{"compound": "H-terminated Ge(111) (one H per top Ge) with 2.4 O per nm² adsorbed", "system": "reaction H2O(g) → O(surface) + H2(g), simulation cell with a 1.25 nm² cross-section parallel to the surface", "method": "HSE06//r2SCAN+rVV10", "remark": "r2SCAN+rVV10 missed its lab check on metals", "mean reaction energy (from zero up to this coverage) [eV]": 0.12}